Calculated properties

formula	symmetry	theory	remark	net magnetic moment μ [μ_B/atom]
InSiS3	P-31m	hybrid DFT (HSE06)	-	0.00
La2Hg3Sn3	Pmmm	DFT (r2SCAN)	-	0.00
Sr2HoSbO6	#14	DFT (r2SCAN)	4f moments left out	0.00
Zn3Te2Se	#44	DFT (r2SCAN)	-	0.00
GeSbTe3	#148	vdW-DF-cx	-	0.00
Tm3Fe2Ge3	Cmcm	DFT (r2SCAN)	4f moments left out	0.04
InNb2S4	#44	DFT (r2SCAN)	-	0.00
Au12HgSn6	#148	r²SCAN+rVV10	-	0.00